Simulation summary

| Compound | Space group | System | Functional | Remark | Result |
|---|---|---|---|---|---|
| amorphous ternary oxide containing gallium and zinc in a mole ratio of 1 to 1 | - | O atom (bonded to 1 Ga and 3 Zn; 2.83 Å from the defect) at an O vacancy holding one H (charge +1; as H on metal; the missing O was bonded to 2 Ga and 2 Zn; nearest metals Ga at 1.8 Å, Ga at 2.1 Å, Zn at 2.4 Å, Zn at 2.4 Å and Zn at 3.5 Å) | HSE06 on r²SCAN geometries | such values missed their lab check; a learned potential made the glass | C_Q(¹⁷O) -2.86 MHz |
| amorphous In-Zn oxide (In:Zn = 1:1) | - | O atom (bonded to 3 In and 1 Zn; 3.33 Å from the defect) at interstitial H (charge -1; as a hydroxyl; nearest metals In at 2.5 Å, In at 2.7 Å, In at 2.8 Å, In at 2.8 Å and In at 3.1 Å) | r2SCAN meta-GGA | such values missed their lab check; a learned potential made the glass; it may ionize in a larger cell; metals trap two of the electrons, and in HSE06 such forms are almost never as stable as charge +1 | C_Q(¹⁷O) -2.74 MHz; EFG asymmetry parameter η 0.62 |
| Ru(Me-amd)(CO)2 adsorbed on Al/Ru-terminated RuAl(110) | - | Me-amd: N,N'-dimethylacetamidinate | rev-vdW-DF2 | - | length of the C–C bond in the adsorbed state 1.51 angstrom; max. Ru-C bond length (adsorbate) 2.32 angstrom; max. C-O bond length (adsorbate) 1.19 angstrom |
| GaN(0001) with 0.75 ML F (relative to top-layer Ga) | - | ligand transfer F* + Hhfac → hfac* + HF, which hands hfac to a top Ga atom (originally bonded to 3 N and 3 F), 1.40 nm² surface cell | rev-vdW-DF2//r²SCAN+rVV10 | not checked against measurements; the polar slab has an unscreened field | net reaction energy including product desorption, relative to the separated reactants, for the lowest-energy surface form found -1.07 eV |
| beta-Ga2O3 | C2/m | Fe on Ga's site next to Li on Ga's site, charge -2, spin 5/2, on the Ga site with 6 O at a mean 2.00 Å and the Ga site with 6 O at a mean 2.00 Å, about C1 symmetry, nucleus: O with 1 Ga at 1.79 Å, 1 Fe at 1.86 Å and 1 Li at 2.06 Å, 1.86 Å from the atom with the most spin | PBEsol on HSE06 geometries | - | a_iso(¹⁷O) -14.4 MHz; A_dip(¹⁷O) (A∥ = A_iso + 2A_dip) -1.54 MHz; nuclear quadrupole coupling constant of ¹⁷O -3.82 MHz; Voronoi spin population of the atom 0.283 electrons |
| FSG (SiOF) with 7 at.% F (modeled as Si36F8O68) | - | reaction Si-F + H2S → Si-SH + HF of one molecule with one Si-F bond, cleavage of one 1.58 Å bond chosen for a low-lying transition state, between an attacked Si bonded to 1 F and 3 O and a leaving F bonded to 1 Si | transition-state theory on r²SCAN+rVV10 | not checked against measurements; the glass is a bond-switching model; no tunnelling or back reaction | log10 of the pre-exponential factor in s⁻¹ at 25 °C, including the zero-point contribution 12.1; common logarithm of the rate constant in s⁻¹ at T = 400 °C, given a molecule neighboring the bond -3.6; reaction rate per bond at 400 °C in equilibrium with a gas reservoir at 1 bar (log10 of the value in s⁻¹) -6.3; log10 of the pre-exponential factor in s⁻¹ at 400 °C, including the zero-point contribution 11.4; common logarithm of the rate constant in s⁻¹ at T = 900 °C, given a molecule neighboring the bond 2.6; reaction rate per bond at 900 °C in equilibrium with a gas reservoir at 1 bar (log10 of the value in s⁻¹) -1.2 |
| reaction Ru(cymene)(chd)* → Ru(cymene)* + chd* on Ru(0001) precovered with 5.7 NH per nm² | - | 1.59 nm² cell, chd: 1,3-cyclohexadiene, cymene: p-cymene | harmonic transition-state theory on RPBE//rev-vdW-DF2 | the barrier may be too high, as the path starts above the reactants' lowest state; may be too fast, as any rise to the separated fragments isn't counted | log10 of the unblocked reaction probability per gas-surface encounter at 300 °C (no blocking by the layer) -38.5 |
| RhCl3(ads) → RhCl2(ads) + Cl(ads) on Rh(111) at a C2H5 precoverage of 5.0 nm⁻² | - | surface cell area 1.01 nm² | harmonic transition-state theory on rev-vdW-DF2 | this method missed its lab check on clean surfaces' barriers; an adsorbed state may be short-lived; it may split as it lands; no saddle, and the path may rise further; may be too fast, as any rise to the separated fragments isn't counted | log10 k_f(200 °C) in s⁻¹ 9.8; log10 k_f(300 °C) in s⁻¹ 10.3; log10 k_f(400 °C) in s⁻¹ 10.6 |
| decomposition of the NH adsorbate to H and N adatoms on iridium (100) | - | - | r²SCAN+rVV10//rev-vdW-DF2 | not checked against measurements | reaction energy at infinite separation of the adsorbed species 0.26 eV |
| amorphous phase of TiO2 | - | one N2 molecule | transition-state theory on r²SCAN on r²SCAN+rVV10 geometries | not checked against measurements; a learned potential made the glass; uncertain by an order of magnitude or more; a real film may be far more permeable; in some cells the gas only turns or shifts at the saddle, or the barrier is only a lower bound for its path, or a lower path may be missing, or one of the path's saddles is unconfirmed, so the barrier may be too low | log₁₀[P/(mol m⁻¹ s⁻¹ Pa⁻¹)] for the dilute gas at 25 °C, 5-cell median -90.4; log₁₀[P/(mol m⁻¹ s⁻¹ Pa⁻¹)] for the dilute gas at 200 °C, 5-cell median -62.8; log₁₀[P/(mol m⁻¹ s⁻¹ Pa⁻¹)] for the dilute gas at 400 °C, 5-cell median -48.8 |
| aqueous conversion of [La(H2PO4)2(H2O)7]⁺ (tricapped trigonal prismatic, singlet, ligand bound by 2 phosphoryl O, protonated at phosphoryl O ×4) to [La(H2PO4)2(H2O)5]⁺ (dodecahedral, singlet, ligand bound by 3 phosphoryl O, protonated at phosphoryl O ×4) | - | balanced by liquid water; ligand, in any protonation state: phosphate | r²SCAN-D4/SMD//B3LYP-D4 with no outer waters | not checked against measurements | ΔG° at 25 °C -2.4 kJ mol⁻¹ |
| polar orthorhombic Hf0.5Zr0.5O2 with Ti substituting for 12.5% of the cations | - | (111) thin film, in-plane biaxial strain +2%, one Hf14Zr14Ti4O64 quasirandom supercell, homogeneous ferroelectric switching along the Pbcm path in which O²⁻ penetrates the cation planes | HSE06 on r²SCAN+rVV10 geometries | not checked against measurements | ferroelectric switching barrier 182.5 meV per formula unit |